compound; functional; remark; log10 of the forward rate constant in s⁻¹ (200 °C); log10 of the forward rate constant in s⁻¹ (300 °C); log10 of the forward rate constant in s⁻¹ (400 °C); log10 of the backward rate constant in s⁻¹ (300 °C, per site at unit coverages)
dissociation of adsorbed cyclo[CH(O)CH₂CH₂CHCHCH₂CH₂CH] into cyclo[CCH(O)CH₂CH₂CHCHCH₂CH₂]* and H* on Rh(100); harmonic transition-state theory on optB88-vdW//rev-vdW-DF2; the same calculation in rev-vdW-DF2 missed its lab check on barriers; 12.8; 12.9; 12.9; 6.2